Simulation summary

Task: estimate the DFT-HSE06 result for a Nb-on-Hf substitution neighboring a Ba-on-Hf substitution in monoclinic hafnium oxide (P2<sub>1</sub>/c, no. 14) (charge -2, spin 1/2, about C1 symmetry, nucleus: O with 1 Nb at 1.92 Å, 1 Hf at 1.98 Å and 1 Ba at 2.37 Å, 1.92 Å from the atom with the most spin).
Answer: principal component of A(¹⁷O) with the smallest absolute value -0.20 MHz, intermediate-magnitude principal value of the ¹⁷O hyperfine tensor 3.32 MHz, principal component of A(¹⁷O) with the largest absolute value 5.25 MHz and core-polarisation term of the isotropic ¹⁷O HFCC -1.33 MHz